DFT results

r2SCAN+rVV10 predicts that a free-standing (001) film of 6 cation layers cut from monoclinic (P21/c) HfO2 (2×1 cell, bare, doped with 1 Ta for Hf and 1 N for O per 53 Å² cell, dopants in the second cation layer) (remark: not checked against measurements) has an energy of solution with monoclinic TaON as reactant and monoclinic HfO₂ as product of 0.433 eV per Ta and a doping-induced change in the vacuum level difference (dopant-side surface minus opposite surface) of -0.22 eV.